DFT results

crystal & case & method & remark & result \\
\hline
amorphous SiO2 with 4.1 OH per nm² & band of the O-H stretch of hydrogen-bonded OH bonded to Si (the lower in wavenumber of 2 such; one mode per cell) at the reacting site after the step O-H* + O-Ru(C5H5)* → (O)2Ru* + CpH (earlier: RuCp2 binds at O-H and loses Cp as CpH), 1.5 nm² cell & rev-vdW-DF2 & not checked against measurements; one small patch, and a learned potential made the glass; the product may have lower forms & IR band intensity per simulation cell (electric field along the surface normal) 0.7 km/mol \\
hydroxylated monoclinic HfO2(001), with 7.6 bridging OH per nm², then modified (added HF: 0.9 per nm²) & recoil ejection of F from the surface, single trajectory, F bonded to 1 surface Hf atom and 0.08 Å lower than the highest atom, given 8.409 eV of kinetic energy along the outward normal, 1.06 nm² supercell, T = 0 K & r²SCAN molecular dynamics & the fragment may still share charge with the slab where its flight was stopped & restoring force on the fluorine atom at t = 50.67 fs 0.69 eV/Å \\